According to r2SCAN+rVV10, the reaction As-Se + H2O → As-OH + H-Se of one molecule with one As-Se bond in amorphous As2Se3 (at one 2.5 Å bond picked as typical, with the attacked As bonded to 3 Se, and the leaving Se to 2 As at an angle of 88° to the bond, at the transition state) (remark: a learned potential made the glass; the attacked bond doesn't fully break) has a Bader charge on As at the site of attack of 0.94 e, a Bader charge q(Se) of the leaving atom of -0.40 e, an AIM charge on the oxygen atom from the reactant molecule of -1.16 e and an AIM charge on the hydrogen atom being transferred of 0.31 e.